First-principles data

Formula	Space group	Theory	Formation energy [eV per atom]
tetragonal GaInCuAgTe4	I-4	DFT-r2SCAN	-0.35
orthorhombic BiLi2Na	Immm	DFT-HSE06	-0.58
D022 Ni3V	-	DFT-PBEsol	-0.27
trigonal SnCdMgS3	P3m1	r2SCAN+D3(BJ)	-0.98